| formula | space group | system | functional | result |
|---|---|---|---|---|
| tetragonal BaY₂O₂ | I4/mmm, #139 | (101) surface, 7.7 Å slab | rev-vdW-DF2 | DOS within ~0.2 eV of E_F 0.668 states/eV per atom |
| monoclinic NbPd₅ | C2/m, #12 | platinum substitutional on palladium (site 2 of 3), 3.33% Pt substitution | r2SCAN+SOC | DOS within ~0.4 eV of E_F 0.740 states/eV per atom |